DFT results

We ran GGA-PBEsol on Cd3HgTe4 (space group P-43m, cubic) and found that its maximum zone-centre phonon frequency ω_max of the modelled cell is 147.6 1/cm and its enthalpy of mixing ΔH_mix from the F-43m end members HgTe and CdTe is 3.370 meV atom⁻¹.
We ran LDA on hafnium titanate (space group I41/amd, tetragonal) and found that its maximum zone-centre phonon frequency ω_max of the modelled cell is 936.6 1/cm.
When a two-dimensional crystal of Sb2STe2 is calculated with PET-OMat-S (machine-learned potential), the maximum zone-centre phonon frequency ω_max of the modelled cell is 209.4 1/cm.
When In2AlPAs2 (space group Cm, monoclinic) is calculated with SevenNet-l3i5 (machine-learned potential), the maximum zone-centre phonon frequency ω_max of the modelled cell is 407.8 1/cm.
When SrCaHgSn (space group I-4m2, tetragonal) is calculated with r2SCAN+D3(BJ)-ATM+SOC, the maximum zone-centre phonon frequency ω_max of the modelled cell is 169.6 1/cm and the enthalpy of mixing ΔH_mix from the Fm-3m end members Sr2HgSn and Ca2HgSn is 10.95 meV atom⁻¹.
We ran PET-MAD-S 1.6 (machine-learned potential) on Ge2Sb2S2Te3 (space group Cm, monoclinic) and found that its maximum zone-centre phonon frequency ω_max of the modelled cell is 254.9 1/cm.
When lithium antimonate (space group R-3, rhombohedral) is calculated with GGA-PBE, the maximum zone-centre phonon frequency ω_max of the modelled cell is 620.1 1/cm.
When SiGe3 (space group P-4m2) is calculated with GFN1-xTB (tight binding), the maximum zone-centre phonon frequency ω_max of the modelled cell is 318.3 1/cm and the mixing energy relative to Si and Ge in the Fd-3m structure is -35.35 meV atom⁻¹.
When In4As3P (space group P-43m, cubic) is calculated with PET-MAD-S 1.6 (machine-learned potential), the maximum zone-centre phonon frequency ω_max of the modelled cell is 290.8 1/cm and the enthalpy of mixing ΔH_mix from the F-43m end members InP and InAs is 2.143 meV atom⁻¹.
When Ag4BrCl3 (space group P-43m) is calculated with PET-MAD-S 1.6 (machine-learned potential), the maximum zone-centre phonon frequency ω_max of the modelled cell is 189.7 1/cm and the enthalpy of mixing ΔH_mix from the F-43m end members AgBr and AgCl is 0.452 meV atom⁻¹.
When Ag6AsPO8 (space group P23) is calculated with MACE-MPA-0 (machine-learned potential), the maximum zone-centre phonon frequency ω_max of the modelled cell is 875.3 1/cm and the enthalpy of mixing ΔH_mix from the P-43n end members Ag3PO4 and Ag3AsO4 is 1.534 meV atom⁻¹.
When NbMoTa2S8 (space group Pmmm, orthorhombic) is calculated with SevenNet-l3i5 (machine-learned potential), the maximum zone-centre phonon frequency ω_max of the modelled cell is 416.9 1/cm.